Computed values

r2SCAN gives trigonal AgC2N3 (space group P3121) (+1% uniaxial strain along [1-100]) (remark: without LO-TO splitting) a highest-frequency Γ mode without LO–TO splitting of 2390 cm⁻¹.
PBEsol gives NaTaN2 (space group #166) (at p = 5 GPa) (remark: without LO-TO splitting) a highest-frequency Γ mode without LO–TO splitting of 681 cm⁻¹.
PET-OMat-S+D3(BJ) (machine-learned potential) gives ZrPb2S5Se (space group #156) (remark: without LO-TO splitting) a highest-frequency Γ mode without LO–TO splitting of 305 cm⁻¹.
r2SCAN+rVV10 predicts that ScPtC2 (space group #129) has a DOS near EF (about ±0.2 eV) of 0.263 states/eV per atom.
HSEsol predicts that Ca2Sc6O (space group #225) (remark: without LO-TO splitting) has a highest-frequency Γ mode without LO–TO splitting of 303 cm⁻¹.
mTASK predicts that rhombohedral BaTiO3 has a calculated E_gap of 3.39 eV. Experiment gives BaTiO3 (perovskite, P4mm) a band gap of 3.3 eV (approximate).
r2SCAN predicts that SnGeSe4 (space group C2) (-2% uniaxial strain along [100]) has a cell volume per atom of 30.0 Å³ per atom.
PBEsol predicts that Ba3GaO4F (space group #140) (remark: without LO-TO splitting) has a highest-frequency Γ mode without LO–TO splitting of 618 cm⁻¹.
r2SCAN predicts that Ir2PdLi3 (space group #65) has a ρ of 11.38 g/cm3, an average nearest-neighbour interatomic distance of 2.444 Å, a unit cell dimension a of 4.228 Å, a c lattice constant of 2.775 Å and a ⟨dNN⟩ (Li site, 8-fold coordination) of 2.543 Å.
EAM (force field) predicts that Ti5Al2 (space group C2/m) (remark: doubtful: it relaxed to a cell whose proportions differ from the given one's by over 8%) has a cell volume per atom of 17.1 Å³ per atom.
rVV10 predicts that TiHf3SSe7 (space group #156) (remark: doubtful: the gap is so narrow that the bands may be crossed or inverted) has a calculated minimum vertical band gap of 0.210 eV.
HSE06 gives Ca3Mg2Cu2As4 (space group P-3m1) a ρ of 4.182 g/cm3, an average nearest-neighbour interatomic distance of 2.681 Å, a unit cell dimension a of 4.260 Å, a c lattice constant of 15.05 Å and an average distance from the Ca site to its first coordination shell of 3.126 Å.
HSE06 predicts that SrMgCu2Ag2 (space group #164) has a cell volume per atom of 21.3 Å³ per atom.
HSE06 predicts that InSbO2 (space group #194) has a lowest Γ-point phonon frequency excluding acoustic modes (imaginary reported as negative) of 43.40 cm⁻¹.
PBEsol predicts that Ca3Hf2ZrO9 (space group #65) has a cell volume per atom of 13.6 Å³ per atom.
r2SCAN gives Ti2NbMoN2 (space group #44) (in the Ti2VMoN2 lattice) an average nearest-neighbour interatomic distance of 2.035 Å and a ⟨dNN⟩ (Nb site, 3-fold coordination) of 2.038 Å.
PET-OMAD-S+D3(BJ) (machine-learned potential) gives GaAl2P3 (space group #156) (uniaxial [0001] strain of +2%) an average κL at 300 K of 41.88 W m⁻¹ K⁻¹, a 300 K lattice thermal conductivity (LTC) transverse to the c axis of 47.10 W m⁻¹ K⁻¹, a c-axis κ_lat at 300 K of 31.43 W m⁻¹ K⁻¹ and an isotopically pure lattice thermal conductivity κ_pure at 300 K, averaged over x, y and z of 42.89 W m⁻¹ K⁻¹.
PET-OMAD-S+D3(BJ) (machine-learned potential) predicts that Ca2CdIBr5 (space group #8) (uniaxial [010] strain of -1.2%) has a lowest Γ-point phonon frequency excluding acoustic modes (imaginary reported as negative) of 30.19 cm⁻¹.
optPBE-vdW predicts that CrTiAs2 (space group #164) has a magnetization M of 0.00 Bohr magnetons per atom.
PET-OMat-S (machine-learned potential) gives Ni7Al (space group #139) a Hill shear modulus of 89.37 GPa, a Hill Young's modulus EH of 232.9 GPa, a second-order elastic constant C11 of 265.9 GPa, a second-order elastic constant C12 of 161.1 GPa, a second-order elastic constant C13 of 163.5 GPa and a second-order elastic constant C33 of 266.1 GPa.
PBEsol predicts that NiCo2Si3 (space group #123) has an enthalpy of formation of -0.49 eV per atom.
r2SCAN gives Ba2AlNbO6 (space group Fm-3m) (remark: doubtful) an effective mass of electrons of 1.07 mₑ.
HSE06 predicts that In4AlGaN6 (space group #6) (remark: without LO-TO splitting) has a highest-frequency Γ mode without LO–TO splitting of 692 cm⁻¹.
LDA gives Rb2H2Se (space group #15) a lowest Γ-point phonon frequency excluding acoustic modes (imaginary reported as negative) of -205.5 cm⁻¹.
r2SCAN predicts that NaSe (space group #64) (remark: doubtful: it relaxed to a cell whose proportions differ from the given one's by over 8%) has a cell volume per atom of 24.7 Å³ per atom.
r2SCAN predicts that Au2InSn7 (space group #1) has an enthalpy of formation of 0.00 eV per atom.
r2SCAN predicts that PdPbF6 (space group #148) ((0001) biaxial strain, ε = +1%) (remark: doubtful: two programs disagree under PBEsol) has a cell volume per atom of 15.6 Å³ per atom.
PBEsol gives YNiSiN (space group #129) a bulk elastic modulus of 164 GPa.
HSE06 gives AgAu3Br3I (space group #8) (remark: without LO-TO splitting) a highest-frequency Γ mode without LO–TO splitting of 231 cm⁻¹.
PBEsol predicts that CoNiB2 (space group #38) (at p = 4 GPa) has a DOS near EF (about ±0.2 eV) of 0.503 states/eV per atom, a mean Fermi velocity ⟨vF⟩ of 3.346 10⁵ m/s, a direction-averaged ωp of 4.943 eV and a ρ × λ (directional average) of 7.835 10⁻¹⁶ Ω m².
optPBE-vdW gives L12 Pt3Cu (space group Pm-3m) (remark: doubtful) a DOS near EF (about ±0.4 eV) of 0.894 states/eV per atom.
r2SCAN predicts that ordered Mg0.5Zn0.5Te (space group #160) ((0001) biaxial strain, ε = +0.75%) has a strain along the (0001) plane normal of -0.478 %.